Simulation summary

## ScLu$_2$Li$_3$Te$_6$ in P$\bar{3}$1m
DFT-PBEsol results
hole effective mass (harmonic mean over directions): 0.268 m₀
G$_{Hill}$: 26.33 GPa
polycrystalline Young's modulus (Hill): 63.85 GPa
max. Γ phonon freq. (computed cell): 294.2 cm⁻¹
alloy formation enthalpy from the P$\bar{3}$m1 parent compounds LiLuTe$_2$ and LiScTe$_2$: 2.653 meV atom⁻¹
isotropic Poisson ratio (VRH): 0.212

## SrMgCu2Si2 in P-3m1
DFT (LDA) results
E$_f$: -0.34 eV/atom